DFT results

Q: What does r2SCAN with the coupling to phonons give for orthorhombic Sc₄GeS₃ (Cmmm, no. 65) (spin-orbit: if heavy)?
A: The linear specific heat coefficient γ_el (r2SCAN, incl. any SOC correction) is 9.11 mJ/(mol K²).